Simulation summary

Within DFT (PBEsol), Hf2NiGe2 in C2/m is found to have a softest optical mode frequency at q = 0 (negative if unstable) of 79.18 1/cm.
Within PET-OMat-S (machine-learned potential), ScNi2P2 in I4/mmm is found to have a softest optical mode frequency at q = 0 (negative if unstable) of 130.0 1/cm.
Within PET-MAD-S 1.6+D3(BJ) (machine-learned potential), ZnAlPS in R3m is found to have a softest optical mode frequency at q = 0 (negative if unstable) of 88.88 1/cm.
GaAl4PSb4 in Imm2 was studied in DFT (PBEsol), where its softest optical mode frequency at q = 0 (negative if unstable) equals 53.15 1/cm.
ZrRuNiIn in F-43m was studied in MACE-MPA-0 (machine-learned potential), where its softest optical mode frequency at q = 0 (negative if unstable) equals 154.2 1/cm.
Mg5Ni in P4/mmm was studied in DFT (PBEsol), where its softest optical mode frequency at q = 0 (negative if unstable) equals 92.92 1/cm.
Ag2SnS2Te in Cmc21 was studied in SevenNet-0 (machine-learned potential), where its softest optical mode frequency at q = 0 (negative if unstable) equals 29.93 1/cm.
SrPtGa3 in Cmcm was studied in DFT (PBEsol), where its softest optical mode frequency at q = 0 (negative if unstable) equals 61.15 1/cm.
Within DFT (PBEsol), IrCo2Ni in P-6m2 is found to have a softest optical mode frequency at q = 0 (negative if unstable) of 100.5 1/cm.
Within PET-MAD-S 1.6 (machine-learned potential), MgCd4S3Se2 in R3m is found to have a softest optical mode frequency at q = 0 (negative if unstable) of 26.95 1/cm.
Cs2NiBr5 in I4mm was studied in PET-OMat-S (machine-learned potential), where its softest optical mode frequency at q = 0 (negative if unstable) equals 28.99 1/cm.
AuAg3In in R3m was studied in DFT (PBEsol), where its softest optical mode frequency at q = 0 (negative if unstable) equals 39.03 1/cm.